orthorhombic TiYO3 / PBE / heat of formation: -3.20 eV per atom
LaAu2Ge2 (I4/mmm) / PBE / heat of formation: -0.61 eV per atom
AlIrCoUSi (P4/nmm, No. 129) / r2SCAN / heat of formation: -0.71 eV per atom
LiRhTiO4 (Pmc21) / LDA / heat of formation: -2.32 eV per atom
zinc beryllium selenide (ZnBe2Se3) (Cmc2_1, No. 36) / r2SCAN+rVV10 / heat of formation: -0.89 eV per atom
lithium scandium silicide (LiScSi) (P-62m, No. 189) / PBE / heat of formation: -0.57 eV per atom
Rb3Bi2Br9 (P1) / r2SCAN+rVV10 / heat of formation: -1.34 eV per atom
silver gold sulfide (Ag3Au5S4) (P-1, No. 2) / r2SCAN+rVV10 / heat of formation: -0.09 eV per atom
U-Au-Ga compound UAu2Ga2 (I4/mmm, No. 139) / PBE / heat of formation: -0.21 eV per atom
potassium copper phosphide (K2CuP) (Cmcm, No. 63) / PBE / heat of formation: -0.35 eV per atom
marcasite-type RuP2 (Pnnm, No. 58) / r2SCAN / heat of formation: -0.69 eV per atom
lead cobalt tantalum oxide (Pb2CoTaO6) (Fm-3m, No. 225) / r2SCAN / heat of formation: -1.88 eV per atom
SiB5C (C2/m, No. 12) / PBE / heat of formation: 0.17 eV per atom
TiLi2SiO5 (P-1, No. 2), no spin / r2SCAN+U / heat of formation: -2.95 eV per atom
Hg3Ba2O4I2 (C2/m, No. 12) / r2SCAN / heat of formation: -1.40 eV per atom
zirconium aluminum boride (Zr2AlB3) (P-3m1, No. 164) / r2SCAN / heat of formation: -0.82 eV per atom
chalcostibite CuSbS2 (Pnma, No. 62) / r2SCAN+D4 / heat of formation: -0.33 eV per atom; vs lab value: formation enthalpy = -119 kJ/mol (298 K, EMF)
cobalt manganese nitride (CoMn5N4) (P4/mmm, No. 123) / r2SCAN / heat of formation: -0.49 eV per atom
cobalt fluoride (CoF3) (Immm, No. 71) / r2SCAN+U / heat of formation: -2.12 eV per atom; vs lab value: CoF3 (R-3c): formation enthalpy = -811 kJ/mol (298 K)
Rb-Pt-Hg compound RbPt3Hg5 (P6/mmm, No. 191) / r2SCAN / heat of formation: -0.20 eV per atom
Lu3NiAl3Ge2 (P-62m) / r2SCAN / heat of formation: -0.78 eV per atom
yttrium iron sulfide (Y3Fe2S8) (R-3m, No. 166) / r2SCAN / heat of formation: -1.40 eV per atom
cerium manganese oxide (CeMn2O6) (P-31m, No. 162) / r2SCAN+U / heat of formation: -2.50 eV per atom
bismuth nickel cobalt oxide (Bi4NiCoO8) (Pba2, No. 32) / r2SCAN+U / heat of formation: -1.31 eV per atom
spinel CdAl2S4 (Fd-3m) / r2SCANh / heat of formation: -1.17 eV per atom
P4S5 (P2_1, No. 4) / r2SCAN+D4 / heat of formation: -0.19 eV per atom; vs lab value: formation enthalpy = -72.8 kcal/mol (298 K)
V7O8 (P-1) / r2SCAN+U / heat of formation: -2.25 eV per atom
silver mercury oxide (Ag5Hg2O6) (C2/m, No. 12) / r2SCAN / heat of formation: -0.12 eV per atom
NaNbTe2 (P63/mmc) / PBEsol / heat of formation: -0.65 eV per atom
Ti-Fe-Co-Al compound Ti2Fe2Co5Al5 (R-3m, No. 166) / r2SCAN / heat of formation: -0.47 eV per atom
Na2Mn3S4 (C222) / r2SCAN / heat of formation: -1.18 eV per atom
Cs2AlHF4 (P4/mmm) / r2SCAN / heat of formation: -2.85 eV per atom